Simulation summary

With LAK on r2SCAN geometries, we obtain for a Ga atom (bonded to 4 O; 3.97 Å from the defect) at an O vacancy holding one H (charge -1; as H on metal; the missing O was bonded to 3 In and 1 Ga; nearest metals Ga at 2.3 Å, In at 2.3 Å, In at 2.4 Å, In at 2.5 Å and Zn at 3.1 Å) in a-In–Ga–Zn–O with cation ratio In:Ga:Zn = 1:2:1 (remark: such values missed their lab check; a learned potential made the glass; it may ionize in a larger cell; metals trap two of the electrons, and in HSE06 such forms are almost never as stable as charge +1; includes a lasting rearrangement of the glass; the sign means little, as η is near 1) a ⁷¹Ga quadrupolar coupling constant C_Q of 12.7 MHz.